First-principles data

Within r2SCAN, a Ga atom (bonded to 4 O; 3.60 Å from the defect) at an O vacancy holding one H (charge -1; as H on metal; the missing O was bonded to 2 In and 2 Ga; nearest metals Ga at 1.8 Å, Ga at 2.3 Å, In at 2.5 Å, Zn at 3.4 Å and In at 3.5 Å) in amorphous InGaZnO$_{4}$ quenched at 270 K/ps (remark: such values missed their lab check; a learned potential made the glass; the structure isn't a minimum in HSE06; it may ionize in a larger cell; metals trap two of the electrons, and in HSE06 such forms are almost never as stable as charge +1; includes a lasting rearrangement of the glass) is found to have a quadrupole coupling C_Q of ⁷¹Ga of 12.8 MHz and a field-gradient asymmetry η of 0.70.